Ag₅Pd₅Ba₂ [Pmmm] by r²SCAN => Re εr at 633 nm wavelength -0.44, dielectric loss factor ε″ at 633 nm wavelength 23
TaAgTeO₆ [P-31c] by r²SCAN => Pugh's ratio B/G 3.37, longitudinal speed of sound 4.06 km s⁻¹, shear-wave speed cs 1.87 km s⁻¹, average speed of sound 2.11 km s⁻¹, θ_Debye 262 K, κph,min 0.76 W/(m K)
EuYPb6 [P4/mmm] by r²SCAN => shortest Pb–Pb bond length 3.44 Å, Y–Pb nearest-neighbor distance 3.44 Å, Eu–Pb nearest-neighbor distance 3.45 Å
BiCu₂Cs₄As [Amm2] by r²SCAN+rVV10 => calculated smallest direct gap 1.24 eV, calculated Eg^SOC 1.14 eV